First-principles data

GaN supercell containing an extra 1 F, 1 Mg and 2 H and missing 1 Ga and 1 N (net charge +1, configuration 239588) by PBEsol => energy difference ΔE with respect to the starting configuration -0.12 eV
SiC: 4H-SiC with 3 C removed, structure d814e1 by r²SCAN => energy difference ΔE with respect to the starting configuration -0.42 eV
TiN: the TiN(001) surface with 3 O added, structure 4e5e37 by PBEsol => energy difference ΔE with respect to the starting configuration -1.29 eV
Si: silicon with 3 B and 1 Ga added, and 3 Si removed, structure 4e1a96 by r²SCAN => energy difference ΔE with respect to the starting configuration -0.63 eV
C: diamond with 1 S, 2 Si and 1 H added, and 3 C removed, in charge state −1, structure 457a9f by PBEsol => energy difference ΔE with respect to the starting configuration -0.87 eV
InSe: monolayer InSe with 2 O and 1 H added, and 1 In and 1 Se removed, structure fe48e6 by r²SCAN => energy difference ΔE with respect to the starting configuration -0.37 eV
HfO2: monoclinic HfO2 with 1 Si and 2 H added, and 1 Hf and 1 O removed, in charge state −2, structure 0ffe1c by PBEsol => energy difference ΔE with respect to the starting configuration -2.03 eV
Al2O3: α-Al2O3 with 2 C, 1 O and 1 Si added, and 3 Al removed, in charge state +1, structure 1e4a0c by r²SCAN => energy difference ΔE with respect to the starting configuration -0.43 eV